Computed values

NaLaTi2O6 [R32] | rev-vdW-DF2 | ΔH_f: -3.22 eV atom⁻¹
ZrBe2As [P4/nmm] | r²SCAN | ΔH_f: -0.09 eV atom⁻¹
hexagonal GaYO₃ [P6₃cm, hexagonal] | r²SCAN | ΔH_f: -2.99 eV atom⁻¹
Ag₇Mg [R3̄m, rhombohedral] | r²SCAN | ΔH_f: -0.01 eV atom⁻¹
SiS2-type beryllium dichloride | r²SCAN | ΔH_f: -1.64 eV atom⁻¹; vs lab value: formation enthalpy -494 kJ/mol (SiS2 type)
MgAg₂GeTe₄ [I4̄, tetragonal] | r2SCAN+rVV10 | ΔH_f: -0.29 eV atom⁻¹
ZnAg₂Ba [R3̄m, rhombohedral] | r²SCAN | ΔH_f: -0.22 eV atom⁻¹
LaAgO₂ [R3̄m, rhombohedral] | r²SCAN | ΔH_f: -2.37 eV atom⁻¹